According to HSE06, ZrSi3CGe3 (space group Pmm2) has a lowest optical phonon at the zone centre (negative if imaginary) of -56.41 cm⁻¹. According to WC, SrSnF6 (space group P312) has a lowest optical phonon at the zone centre (negative if imaginary) of 56.24 cm⁻¹.